tetragonal YTaGe (space group P4/nmm, No. 129) | DFT (LDA) | bulk modulus 123 GPa
monoclinic Na3HoI6 (space group C2, No. 5) | r²SCAN+rVV10 | bulk modulus 13 GPa
Sc15In16VS48 (space group P1) | DFT (LDA) | bulk modulus 41 GPa
Sc8Te (space group I4/mmm) | DFT-r2SCAN | bulk modulus 59 GPa
monoclinic Bi2O2(SO3) (space group Pc, No. 7) | r²SCAN+rVV10 | bulk modulus 33 GPa
monoclinic Sc3Se2S2 (space group C2/m, No. 12) | DFT-r2SCAN | bulk modulus 67 GPa
monoclinic Sm2GeO2(BO3)2 (space group C2/c, No. 15) | DFT-r2SCAN | bulk modulus 93 GPa
orthorhombic NbGaGe (space group Fdd2, No. 43) | DFT-r2SCAN | bulk modulus 148 GPa
orthorhombic BaPd3Si (space group Imma, No. 74) | r²SCAN+rVV10 | bulk modulus 99 GPa
trigonal Ca3Ag2Zn2P4 (space group P-3m1, No. 164) | r²SCAN+rVV10 | bulk modulus 72 GPa
monoclinic Cs2Mg3SnP4 (space group Cm, No. 8) | r²SCAN+rVV10 | bulk modulus 39 GPa
cubic Tb4Ir7Ge6 (space group Im-3m, No. 229) | DFT-r2SCAN | bulk modulus 172 GPa
monoclinic LaBi3S6 (space group P21/m, No. 11) | r²SCAN+rVV10 | bulk modulus 47 GPa
orthorhombic Ba2CaP2 (space group Ibam, No. 72) | r²SCAN+rVV10 | bulk modulus 38 GPa
triclinic Ca11Sn(O2)6F12 (space group P1, No. 1) | DFT-r2SCAN | bulk modulus 89 GPa
monoclinic Au5Sn7 (space group C2/m, No. 12) | r²SCAN+rVV10 | bulk modulus 78 GPa
Mg3Nb2O8 (space group R-3m) | DFT-r2SCAN | bulk modulus 121 GPa
rhombohedral HoU2Ni9 (space group R-3m, No. 166) | DFT-r2SCAN | bulk modulus 162 GPa
tetragonal Nb5Ga3 (space group I4/mcm, No. 140) | DFT-r2SCAN | bulk modulus 176 GPa
Li2SrSiO4 (space group P3121) | r²SCAN+rVV10 | bulk modulus 100 GPa
cubic Ca6Zn23 (space group Fm-3m, No. 225) | r²SCAN+rVV10 | bulk modulus 66 GPa
orthorhombic Pt5In2 (space group Cccm, No. 66) | DFT-r2SCAN | bulk modulus 188 GPa
trigonal La9In3O2 (space group P-3m1, No. 164) | DFT-r2SCAN | bulk modulus 51 GPa
orthorhombic iridium diboride (IrB2) (space group Pmmn, No. 59) | DFT-r2SCAN | bulk modulus 291 GPa
monoclinic CaGeSe2 (space group Pm, No. 6) | DFT-r2SCAN | bulk modulus 41 GPa
tetragonal Ti4GaSi7 (space group I-4m2, No. 119) | DFT-r2SCAN | bulk modulus 136 GPa
hexagonal CaPd3Ga2 (space group P6/mmm, No. 191) | DFT-r2SCAN | bulk modulus 117 GPa
orthorhombic SrCr10O15 (space group Cmce, No. 64) | DFT-r2SCAN | bulk modulus 174 GPa
monoclinic Ti6CN (space group C2, No. 5) | DFT-r2SCAN | bulk modulus 129 GPa
cubic AgGa5O8 (space group F-43m, No. 216) | r²SCAN+rVV10 | bulk modulus 185 GPa
tetragonal ZrFe5Si3 (space group P4/mmm, No. 123) | DFT-r2SCAN | bulk modulus 166 GPa
β-germanium nitride | DFT-r2SCAN | bulk modulus 199 GPa [experimental value: bulk modulus = 218 GPa (β)]